Computed values

Compound; Symmetry; System; Method; Electrons' deformation potential [eV]
ordered AgTe0.5S1.5; Cc; -; strained cells' levels (r2SCAN, without spin-orbit coupling); 1.4
CuBeGaSe3; C2221; temperature: 600, bands: hse06, carriers: electrons, doping: 19; strained cells' levels (r2SCAN, without spin-orbit coupling); 6.6
RhSnS; P21/c; -; strained cells' levels (r2SCAN, without spin-orbit coupling); 1.7
ordered Mg0.2Zn0.8S; P3m1; -; strained cells' levels (r2SCAN, without spin-orbit coupling); 5.9
In2TeSe4; I4/m; -; strained cells' levels (r2SCAN, without spin-orbit coupling); 1.6
NaCuSe2; P21/c; temperature: 600, bands: hse06, carriers: electrons, doping: 19; strained cells' levels (r2SCAN, without spin-orbit coupling); 1.3
chalcopyrite AgAlTe2; -; temperature: 600, bands: hse06, carriers: electrons, doping: 19; strained cells' levels (r2SCAN, without spin-orbit coupling); 6.3
Hg2ZnS3; Cmc21; temperature: 300, bands: hse06, carriers: electrons, doping: 18; strained cells' levels (r2SCAN, without spin-orbit coupling); 5.0
Sb2TeS2; R3m; -; strained cells' levels (r2SCAN, without spin-orbit coupling); 4.2
GaAlSb2; I-42d; temperature: 900, bands: hse06, carriers: electrons, doping: 19; strained cells' levels (r2SCAN, without spin-orbit coupling); 3.2
alpha-KNO3; Pnma; -; strained cells' levels (r2SCAN, without spin-orbit coupling); 1.0
Ag2InGaO4; P-3m1; -; strained cells' levels (r2SCAN, without spin-orbit coupling); 6.7
BaYAgTe3; Cmcm; -; strained cells' levels (r2SCAN, without spin-orbit coupling); 1.5
CsAl(SeO4)2; P-3; -; strained cells' levels (r2SCAN, without spin-orbit coupling); 1.7
ZrSnO4; Cmmm; -; strained cells' levels (r2SCAN, without spin-orbit coupling); 5.0
Ba2AgScO4; P4/mmm; -; strained cells' levels (r2SCAN, without spin-orbit coupling); 2.0